Calculated properties

Q: What does r²SCAN give for Hg1 O2 Pr2 (space group I4/mmm, tetragonal)?
A: The elongation of the Wulff polyhedron is 1, the ECS flatness is 1.38, the surface energy weighted by Wulff facet area fractions is 0.81 J m-2, the formation energy of a 5 nm nanoparticle is -2.401 eV per atom, the sphericity of the Wulff shape is 0.90 and the {001} Wulff area fraction is 5 %.

Q: What does r²SCAN give for B4 Co2 Nb1 (space group Immm, orthorhombic)?
A: The elongation of the Wulff polyhedron is 1.06, the ECS flatness is 1.01, the area fraction of the dominant facet family in the Wulff shape is 58 %, the surface energy weighted by Wulff facet area fractions is 2.687 J m-2, the formation energy of a 5 nm nanoparticle is -0.298 eV per atom and the sphericity of the Wulff shape is 0.92.